Computed values

| Formula | Case | Functional | γ_surf [J m-2] |
|---|---|---|---|
| kieserite-type ZnSeO4·H2O(1 1 1) | outermost layer H, subsurface H, O, O and O | DFT (r2SCAN) | 0.4 |